DFT results

Crystal	Symmetry	Method	Volume in a learned potential, at its own relaxed structure [Å³ per atom]	Formation energy in a learned potential, at its own relaxed structures [eV per atom]	Energy above rivals in a learned potential, at its own relaxed structures [meV per atom]
Ba2Ag2Tl	Immm	the learned potential PET-MAD, at its own relaxed structure and not DFT's	31.81	-0.364	39
NaAl2Si	Cmcm, orthorhombic	the learned potential PET-MAD, at its own relaxed structure and not DFT's	19.65	0.001	110
Hf2SbN2	I4/mmm	the learned potential PET-MAD, at its own relaxed structure and not DFT's	17.33	-1.365	139
Tc8GaN	P-6m2	the learned potential PET-MAD, at its own relaxed structure and not DFT's	13.46	-0.055	98
Li6SrSn	R-3m	the learned potential PET-MAD, at its own relaxed structure and not DFT's	23.96	-0.205	74
Sc4MgCo6Ge6	Im-3m, cubic	the learned potential PET-OMATPES, at its own relaxed structure and not DFT's	14.86	-0.507	47
Ca3BiF4	P4/mmm, tetragonal	the learned potential PET-MAD, at its own relaxed structure and not DFT's	17.79	-3.441	-8
KPd3Bi2Te2	P-3m1	the learned potential PET-MAD, at its own relaxed structure and not DFT's	26.15	-0.528	10
La5MgAl2	Amm2, orthorhombic	the learned potential PET-MAD, at its own relaxed structure and not DFT's	29.54	-0.263	27
Sc3SiO	Pm-3m, cubic	the learned potential PET-MAD, at its own relaxed structure and not DFT's	15.75	-1.616	118
Ca6Ga7As3	R3m, rhombohedral	the learned potential PET-MAD, at its own relaxed structure and not DFT's	22.79	-0.798	66
Ca4CrRh6Ge6	Im-3m, cubic	the learned potential PET-OMATPES, at its own relaxed structure and not DFT's	17.86	-0.728	75
Ba2Pd2Bi	Immm, orthorhombic	the learned potential PET-MAD, at its own relaxed structure and not DFT's	28.55	-0.792	77
PbAcF5	P1, triclinic	the learned potential PET-MAD, at its own relaxed structure and not DFT's	16.11	-3.633	106
Sc2TcIn	P4/mmm, tetragonal	the learned potential PET-MAD, at its own relaxed structure and not DFT's	19.43	-0.441	7
NaLi2Ge2	R-3m, rhombohedral	the learned potential PET-MAD, at its own relaxed structure and not DFT's	21.39	-0.235	79